Calculated properties

crystal  space group  method  remark  E_mix (ref. Hf4CN2 and Ti4CN2, both P1) [meV atom⁻¹]
triclinic Ti3HfCN2  No. 1  r2SCAN meta-GGA  doubtful  21.30